Calculated properties

When gaseous NiI(NH2) (name: amidoiodonickel) is calculated with ωB97M-V//ωB97X-D3(BJ) (remark: not checked against measurements; probably a little low, as the bonds to iodine come out too short), the EA_v is 2.16 eV and the vertical photodetachment energy of the anion is 2.24 eV.
We ran PBE0-D3(BJ)//ωB97X-D3(BJ) on gaseous GeFI2 (name: fluorodiiodogermyl radical) (remark: not checked against measurements; probably a little low, as the bonds to iodine come out too short) and found that its EA_v is 2.91 eV and its vertical photodetachment energy of the anion is 3.94 eV.
We ran PBE0-D3(BJ)//ωB97X-D3(BJ) on gaseous Ni(CO)2(PF3) (name: dicarbonyl(trifluorophosphine)nickel) (remark: not checked against measurements) and found that its EA_v is 1.13 eV, its electron affinity (adiabatic) is 1.42 eV and its vertical photodetachment energy of the anion is 1.63 eV.
We ran ωB97M-V//ωB97X-D3(BJ) on gaseous HfF4(OH2) (name: aquatetrafluorohafnium) (remark: not checked against measurements) and found that its EA_v is 0.05 eV, its EA_ad (anion is a loosely bound fragment complex) is 0.09 eV and its vertical photodetachment energy of the anion (loosely associated fragments) is 2.59 eV.
We ran B2GP-PLYP-D3(BJ)//ωB97X-D3(BJ) on gaseous ReI2 (name: rhenium diiodide) (remark: not checked against measurements; probably a little low, as the bonds to iodine come out too short) and found that its EA_v is 2.38 eV and its vertical photodetachment energy of the anion is 2.40 eV.
We ran CCSD(T)//ωB97X-D3(BJ) on gaseous GeFI3 (name: fluorotriiodogermane) (remark: not checked against measurements; probably a little low, as the bonds to iodine come out too short) and found that its EA_v is 1.36 eV and its vertical photodetachment energy of the anion is 3.00 eV.
When gaseous Se(NCO)2 (name: bis(isocyanato)selenium) is calculated with CCSD(T)//ωB97X-D3(BJ) (remark: not checked against measurements; an electronic state is unsure), the EA_v is 0.14 eV.
When gaseous ZnI (name: zinc monoiodide) is calculated with B2GP-PLYP-D3(BJ)//ωB97X-D3(BJ) (remark: not checked against measurements; probably a little low, as the bonds to iodine come out too short), the EA_v is 1.89 eV and the vertical photodetachment energy of the anion is 2.58 eV.
When gaseous CrOF4 (name: tetrafluorooxochromium) is calculated with r2SCAN-D4//ωB97X-D3(BJ) (remark: not checked against measurements), the EA_v is 4.36 eV, the electron affinity (adiabatic) is 4.80 eV and the vertical photodetachment energy of the anion is 5.01 eV.
We ran CCSD(T)//ωB97X-D3(BJ) on gaseous NiI (name: nickel monoiodide) (remark: not checked against measurements; probably a little low, as the bonds to iodine come out too short) and found that its EA_v is 1.39 eV.
We ran r2SCAN-D4//ωB97X-D3(BJ) on gaseous SbCl2I (name: dichloroiodoantimony) (remark: not checked against measurements; probably a little low, as the bonds to iodine come out too short) and found that its EA_v is 0.71 eV and its vertical photodetachment energy of the anion is 3.47 eV.
We ran PBE0-D3(BJ)//ωB97X-D3(BJ) on gaseous TaI (name: tantalum monoiodide) (remark: not checked against measurements; includes a large, rough spin-orbit shift; a ground state's spin is unsure; not a one-electron transition, so may not be a spectrum's first strong band; probably a little low, as the bonds to iodine come out too short) and found that its EA_v is 1.47 eV.
We ran PBE0-D3(BJ)//ωB97X-D3(BJ) on gaseous MnOF2 (name: difluorooxomanganese) (remark: not checked against measurements; the double hybrid and the other functionals disagree) and found that its EA_v is 2.04 eV.
We ran B2GP-PLYP-D3(BJ)//ωB97X-D3(BJ) on gaseous Cu(OMe)2 (name: dimethoxocopper) (remark: not checked against measurements; the double hybrid and the other functionals disagree) and found that its EA_v is 3.06 eV and its electron affinity (adiabatic) is 3.33 eV.
When gaseous AsOI2 (name: diiodooxoarsenic) is calculated with CCSD(T)//ωB97X-D3(BJ) (remark: not checked against measurements; probably a little low, as the bonds to iodine come out too short), the EA_v is 3.50 eV and the vertical photodetachment energy of the anion is 4.22 eV.
When gaseous WOS2 (name: oxodisulfidotungsten) is calculated with B2GP-PLYP-D3(BJ)//ωB97X-D3(BJ) (remark: not checked against measurements), the EA_v is 3.13 eV, the electron affinity (adiabatic) is 3.41 eV and the vertical photodetachment energy of the anion is 4.13 eV.
We ran ωB97M-V//ωB97X-D3(BJ) on gaseous Pt(CO) (name: carbonylplatinum) (remark: not checked against measurements) and found that its EA_v is 0.93 eV, its electron affinity (adiabatic) is 0.98 eV and its vertical photodetachment energy of the anion is 0.99 eV.
When gaseous CI2 (name: diiodomethylene) is calculated with ωB97M-V//ωB97X-D3(BJ) (remark: not checked against measurements), the EA_v is 1.89 eV, the electron affinity (adiabatic) is 2.21 eV and the vertical photodetachment energy of the anion is 2.42 eV.
When gaseous AlH2Br (name: bromodihydridoaluminium) is calculated with B2GP-PLYP-D3(BJ)//ωB97X-D3(BJ) (remark: not checked against measurements), the EA_v is 0.09 eV, the electron affinity (adiabatic) is 0.66 eV and the vertical photodetachment energy of the anion is 1.56 eV.
We ran CCSD(T)//ωB97X-D3(BJ) on gaseous RuF (name: ruthenium monofluoride) (remark: not checked against measurements; includes a large, rough spin-orbit shift; not a one-electron transition, so may not be a spectrum's first strong band) and found that its EA_v is 1.52 eV and its vertical photodetachment energy of the anion is 1.62 eV.
When gaseous Os(OH)2 (name: dihydroxoosmium) is calculated with r2SCAN-D4//ωB97X-D3(BJ) (remark: not checked against measurements; includes a large, rough spin-orbit shift; a ground state's spin is unsure), the EA_v is 0.84 eV and the electron affinity (adiabatic) is 1.38 eV.
We ran B2GP-PLYP-D3(BJ)//ωB97X-D3(BJ) on gaseous InBr3(NCMe) (name: (acetonitrile)tribromoindium) (remark: not checked against measurements; an electronic state is unsure) and found that its EA_v is 0.12 eV.
When gaseous MnBr(CO)3 (name: bromotricarbonylmanganese) is calculated with ωB97M-V//ωB97X-D3(BJ) (remark: not checked against measurements), the EA_v is 1.67 eV, the electron affinity (adiabatic) is 1.95 eV and the vertical photodetachment energy of the anion is 2.27 eV.
When gaseous CuCl(OH2) (name: aquachlorocopper) is calculated with B2GP-PLYP-D3(BJ)//ωB97X-D3(BJ) (remark: not checked against measurements), the EA_v is 0.45 eV, the EA_ad (anion is a loosely bound fragment complex) is 0.51 eV and the vertical photodetachment energy of the anion (loosely associated fragments) is 1.88 eV.
We ran PBE0-D3(BJ)//ωB97X-D3(BJ) on gaseous Co(NMe2)2 (name: bis(dimethylamido)cobalt) (remark: not checked against measurements; not a one-electron transition, so may not be a spectrum's first strong band) and found that its EA_v is 0.84 eV and its vertical photodetachment energy of the anion is 0.98 eV.
When gaseous SiHCl (name: chlorosilylene) is calculated with ωB97M-V//ωB97X-D3(BJ) (remark: not checked against measurements), the EA_v is 0.86 eV and the vertical photodetachment energy of the anion is 1.18 eV.
When gaseous CuCl(vtms) (name: chloro(vinyltrimethylsilane)copper) is calculated with B2GP-PLYP-D3(BJ)//ωB97X-D3(BJ) (remark: not checked against measurements), the EA_v is 0.18 eV, the electron affinity (adiabatic) is 0.66 eV and the vertical photodetachment energy of the anion is 1.03 eV.
When gaseous MnCl(CO)3 (name: tricarbonylchloromanganese) is calculated with ωB97M-V//ωB97X-D3(BJ) (remark: not checked against measurements), the EA_v is 1.58 eV and the electron affinity (adiabatic) is 1.88 eV.
When gaseous OsI4 (name: osmium tetraiodide) is calculated with CCSD(T)//ωB97X-D3(BJ) (remark: not checked against measurements; probably a little low, as the bonds to iodine come out too short), the EA_v is 2.64 eV and the vertical photodetachment energy of the anion is 3.91 eV.
When gaseous GeMeI3 (name: triiodo(methyl)germane) is calculated with r2SCAN-D4//ωB97X-D3(BJ) (remark: not checked against measurements; probably a little low, as the bonds to iodine come out too short), the EA_v is 1.03 eV and the vertical photodetachment energy of the anion is 2.79 eV.
When gaseous Hhfac (name: hexafluoroacetylacetone (enol)) is calculated with r2SCAN-D4//ωB97X-D3(BJ) (remark: not checked against measurements), the EA_v is 1.16 eV and the vertical photodetachment energy of the anion is 2.07 eV.
When gaseous Mo(CO)2(CNMe) (name: dicarbonyl(methyl isocyanide)molybdenum) is calculated with PBE0-D3(BJ)//ωB97X-D3(BJ) (remark: not checked against measurements), the EA_v is 0.77 eV, the electron affinity (adiabatic) is 0.98 eV and the vertical photodetachment energy of the anion is 1.11 eV.